According to r2SCAN+rVV10, CdSO4 [Cmcm] has a total magnetic moment per atom of 0.0 μ_B/atom.

According to DFT-PBE, Mo₆EuS₈ [R3̄, #148] has a total magnetic moment per atom of 0.4 μ_B/atom.

According to DFT-r2SCAN, TlLiS₂ [Pna2₁, #33] has a total magnetic moment per atom of 0.0 μ_B/atom.

At the DFT-r2SCAN level, MoTiB₄ [P6/mmm, #191] shows a total magnetic moment per atom of 0.0 μ_B/atom.

According to DFT-r2SCAN, Ag₂Rb₃F₁₁ [I4/mmm, #139] has a total magnetic moment per atom of 0.0 μ_B/atom.

According to rev-vdW-DF2, SiH₄O [Cc, #9] has a total magnetic moment per atom of 0.0 μ_B/atom.

At the r2SCAN+rVV10 level, CsFeCrF7 [P21] (remark: the magnetic order is undecided) shows a total magnetic moment per atom of 0.2 μ_B/atom.

According to r2SCAN+rVV10, Mg3MnS4 [P-43m] has a total magnetic moment per atom of 0.0 μ_B/atom.

At the DFT-PBE level, Pb₉Rb₄ [I4mm, #107] shows a total magnetic moment per atom of 0.0 μ_B/atom.

At the DFT-r2SCAN level, IrOs₃W [P2₁/m, #11] shows a total magnetic moment per atom of 0.0 μ_B/atom.

At the DFT-r2SCAN level, TlKS [P6₃/mmc, #194] shows a total magnetic moment per atom of 0.0 μ_B/atom.

According to rVV10, SnBr₂ [Pmn2₁, #31] has a total magnetic moment per atom of 0.0 μ_B/atom.